Simulation summary

Compound	Space group	Method	Absorption of a small sphere in water (400 to 700 nm) [μm²/μm³]	Absorption of a small sphere in water (700 to 1350 nm) [μm²/μm³]
tetragonal SnIn12Ca3	#123	r2SCAN meta-GGA	8.0	1.4
ZrTi6Mo2	P-3m1	r2SCAN meta-GGA	14	3.8
cubic AlCr4Ta	#216	r2SCAN meta-GGA	10	2.3
Pd3Ga2	I4/mmm	r2SCAN meta-GGA	30	3.6
orthorhombic OsScB2	#62	r2SCAN meta-GGA	12	3.8
hexagonal Mo3TlSe3	#176	r2SCAN meta-GGA	5.6	0.95
orthorhombic Sn2Au5Ba	#71	r2SCAN meta-GGA	21	6.0
monoclinic Al2AuZr2	#12	r2SCAN meta-GGA	17	5.7
tetragonal AlYSi	#109	r2SCAN meta-GGA	15	4.7
tetragonal Ag3SbSe4	#121	r2SCAN+rVV10	7.5	6.8
Y4RuIr3	P4/mmm	r2SCAN meta-GGA	24	4.8
orthorhombic Al5Ru6Hf	#71	r2SCAN meta-GGA	18	8.3
tetragonal Sn3ZnBa	#107	r2SCAN meta-GGA	12	5.0
tetragonal AuPtScY	#99	r2SCAN meta-GGA	29	7.1
KPuN2	R-3m	r2SCAN meta-GGA	9.6	12
tetragonal Co4Fe3Mn	#123	r2SCAN meta-GGA	12	5.2
orthorhombic Ga2InLa2	#65	r2SCAN meta-GGA	16	4.6
monoclinic AuCuY2	#11	r2SCAN meta-GGA	30	5.4
tetragonal In3CuPt4Ba2	#115	r2SCAN meta-GGA	25	6.1
cubic Co4FeSc	#216	r2SCAN meta-GGA	13	3.5
orthorhombic Zn2Pt2Ti	#65	r2SCAN meta-GGA	15	5.6
rhombohedral Pt2Ti5C3	#166	r2SCAN meta-GGA	13	5.9
hexagonal Mg15Y	#187	r2SCAN meta-GGA	9.3	1.7
HfZrBiP	P-3m1	r2SCAN meta-GGA	12	5.6